NbAu₂ intermetallic in P6/mmm, (112̄0) facet, film thickness 9.2 Å by DFT (r2SCAN) -> work function φ 5.04 eV